Computed values

| crystal | space group | system | method | remark | result |
|---|---|---|---|---|---|
| KScS2 | P63/mmc | - | DFT (LDA) | - | elastic constant C13 32.92 GPa; elastic constant C33 107.0 GPa; elastic constant C44 36.81 GPa; Poisson's ratio (Hill average) 0.242; longitudinal speed of sound in a polycrystal 6.098 km/s; transverse speed of sound in a polycrystal 3.559 km/s |
| LiPtPd2 | P4/mmm | same cell size and shape as MgPtPd2 | hybrid DFT (HSE06) | - | elastic constant C13 93.69 GPa; elastic constant C33 142.5 GPa; elastic constant C44 56.76 GPa; Poisson's ratio (Hill average) 0.335; longitudinal speed of sound in a polycrystal 3.636 km/s; transverse speed of sound in a polycrystal 1.814 km/s |
| NbW4CrN6 | P-6m2 | moments aligned ferromagnetically | DFT-PBEsol | - | elastic constant C13 222.4 GPa; elastic constant C33 787.4 GPa; elastic constant C44 124.2 GPa; largest spin moment on one atom 0.401 μB; Poisson's ratio (Hill average) 0.283; longitudinal speed of sound in a polycrystal 6.684 km/s |
| Nb3Mn5Co3Zn | P3m1 | - | DFT (r2SCAN) | doubtful | elastic constant C13 63.39 GPa; elastic constant C33 250.8 GPa; elastic constant C44 38.96 GPa; largest spin moment on one atom 2.780 μB; Poisson's ratio (Hill average) 0.293; longitudinal speed of sound in a polycrystal 4.847 km/s |